When dissociative electron attachment to gas-phase SeBr yielding Br⁻ and Se is calculated with r²SCAN-D4//ωB97X-D3(BJ) (remark: not checked against measurements), the thermochemical threshold E$_{th}$(0 K) is -0.83 eV.
We ran B2GP-PLYP-D3(BJ)//ωB97X-D3(BJ) on the gas-phase dissociative electron attachment e⁻ + Ru(allyl)(CO) → Ru(allyl)⁻ + CO (remark: not checked against measurements; a ground state's spin is unsure; lacks the spin-orbit correction) and found that its thermochemical threshold E$_{th}$(0 K) is 1.97 eV.
When dissociative electron attachment to gas-phase FeBr$_{2}$(CO) producing FeBr$_{2}$⁻ and CO is calculated with CCSD(T)//ωB97X-D3(BJ) (remark: not checked against measurements), the thermochemical threshold E$_{th}$(0 K) is -1.55 eV.
When the gas-phase dissociative ionization e⁻ + CHFCl → CHF + Cl⁺ + 2 e⁻ is calculated with ωB97M-V//ωB97X-D3(BJ) (remark: not checked against measurements), the thermochemical threshold E$_{th}$(0 K) is 16.41 eV.
We ran CCSD(T)//ωB97X-D3(BJ) on OH⁻ formation from gaseous SnCl(OH)$_{2}$ by electron-induced ion-pair dissociation, leaving SnCl(OH)⁺ (remark: not checked against measurements) and found that its thermochemical threshold E$_{th}$(0 K) is 9.83 eV.
We ran B2GP-PLYP-D3(BJ)//ωB97X-D3(BJ) on the EI fragmentation pathway CO + e⁻ → C⁺ + O + 2e⁻ (gas phase) (remark: not checked against measurements) and found that its thermochemical threshold E$_{th}$(0 K) is 22.26 eV.
When the electron-induced heterolytic dissociation FeI(CO)$_{3}$ → FeI(CO)$_{2}$⁻ + CO⁺ in the gas phase is calculated with ωB97M-V//ωB97X-D3(BJ) (remark: not checked against measurements; the double hybrid and the other functionals disagree; a ground state's spin is unsure; spin-contaminated), the thermochemical threshold E$_{th}$(0 K) is 12.87 eV.
When the gas-phase dissociative electron attachment e⁻ + SiEt(OMe) → SiEt + OCH3⁻ is calculated with PBE0-D3(BJ)//ωB97X-D3(BJ) (remark: not checked against measurements), the thermochemical threshold E$_{th}$(0 K) is 3.07 eV.
When the gas-phase ion-pair formation e⁻ + SiMe2(OEt)2 → SiMe2(OEt)⁺ + OEt⁻ + e⁻ is calculated with PBE0-D3(BJ)//ωB97X-D3(BJ) (remark: not checked against measurements), the thermochemical threshold E$_{th}$(0 K) is 9.33 eV.
When the gas-phase dissociative ionization e⁻ + ScCl2(SH) → ScCl(SH) + Cl⁺ + 2 e⁻ is calculated with B2GP-PLYP-D3(BJ)//ωB97X-D3(BJ) (remark: not checked against measurements), the thermochemical threshold E$_{th}$(0 K) is 18.15 eV.
When the gas-phase DEA reaction SiH$_{2}$FBr + e⁻ → SiH$_{2}$F + Br⁻ is calculated with CCSD(T)//ωB97X-D3(BJ) (remark: not checked against measurements), the thermochemical threshold E$_{th}$(0 K) is 0.85 eV.
When the gas-phase dissociative ionization e⁻ + ZnHEt → ZnEt⁺ + H + 2 e⁻ is calculated with B2GP-PLYP-D3(BJ)//ωB97X-D3(BJ) (remark: not checked against measurements), the thermochemical threshold E$_{th}$(0 K) is 10.14 eV.
We ran r²SCAN-D4//ωB97X-D3(BJ) on the gas-phase dissociative ionization e⁻ + SnH(NMe2) → Sn(NMe2) + H⁺ + 2 e⁻ (remark: not checked against measurements) and found that its thermochemical threshold E$_{th}$(0 K) is 16.25 eV.
When gas-phase ion-pair production with cation rearrangement (e⁻ + CF$_{3}$CH$_{2}$I → CF$_{3}$CH$_{2}$⁺ + I⁻ + e⁻) (parent molecule: 1,1,1-trifluoro-2-iodoethane) is calculated with B2GP-PLYP-D3(BJ)//ωB97X-D3(BJ) (remark: not checked against measurements), the thermochemical threshold E$_{th}$(0 K) is 8.32 eV.
When the gas-phase ion-pair formation e⁻ + MgCl(OMe) → Mg(OMe)⁺ + Cl⁻ + e⁻ is calculated with ωB97M-V//ωB97X-D3(BJ) (remark: not checked against measurements), the thermochemical threshold E$_{th}$(0 K) is 8.56 eV.
We ran CCSD(T)//ωB97X-D3(BJ) on TiBr(g) + e⁻ → Ti⁻(g) + Br(g) (remark: not checked against measurements; includes a large, rough spin-orbit shift) and found that its thermochemical threshold E$_{th}$(0 K) is 3.67 eV.
When the gas-phase DEA reaction MoS$_{2}$ + e⁻ → MoS⁻ + S is calculated with CCSD(T)//ωB97X-D3(BJ) (remark: not checked against measurements; a large triples correction), the thermochemical threshold E$_{th}$(0 K) is 3.20 eV.
We ran B2GP-PLYP-D3(BJ)//ωB97X-D3(BJ) on the gas-phase dissociative ionization e⁻ + Mo(MeCp)(CO)(NO) → Mo(MeCp)(NO)⁺ + CO + 2 e⁻ (remark: not checked against measurements; the double hybrid and the other functionals disagree) and found that its thermochemical threshold E$_{th}$(0 K) is 9.43 eV.
We ran CCSD(T)//ωB97X-D3(BJ) on the gas-phase DEA reaction SnCl$_{2}$Br$_{2}$ + e⁻ → SnClBr$_{2}$ + Cl⁻ (remark: not checked against measurements) and found that its thermochemical threshold E$_{th}$(0 K) is 0.01 eV.
When the gas-phase dissociative electron attachment e⁻ + SiMe(vinyl) → Si(vinyl)⁻ + CH3 is calculated with CCSD(T)//ωB97X-D3(BJ) (remark: not checked against measurements), the thermochemical threshold E$_{th}$(0 K) is 2.04 eV.
When the gas-phase DEA reaction HfF(OH)$_{2}$ + e⁻ → Hf(OH)$_{2}$ + F⁻ is calculated with B2GP-PLYP-D3(BJ)//ωB97X-D3(BJ) (remark: not checked against measurements), the thermochemical threshold E$_{th}$(0 K) is 3.31 eV.
We ran PBE0-D3(BJ)//ωB97X-D3(BJ) on the gas-phase ion-pair formation e⁻ + MoO2Cl(OH) → MoOCl(OH)⁺ + O⁻ + e⁻ (remark: not checked against measurements) and found that its thermochemical threshold E$_{th}$(0 K) is 13.34 eV.
When the gas-phase ion-pair formation e⁻ + Zn(OiPr)2 → Zn(OiPr)⁻ + OiPr⁺ (rearranged) + e⁻ is calculated with ωB97M-V//ωB97X-D3(BJ) (remark: not checked against measurements), the thermochemical threshold E$_{th}$(0 K) is 7.48 eV.
We ran ωB97M-V//ωB97X-D3(BJ) on the gas-phase dissociative electron attachment e⁻ + GeS → Ge + S⁻ (remark: not checked against measurements; an atom's spin-orbit lowering may be too small) and found that its thermochemical threshold E$_{th}$(0 K) is 3.44 eV.